At the DFT-HSE06 level, silver incorporated on the zirconium sublattice (Ag_Zr) in WC-type TeZr (substituted fraction x = 1/18) shows a N(E) within ~0.4 eV of E_F of 0.268 states/eV per atom.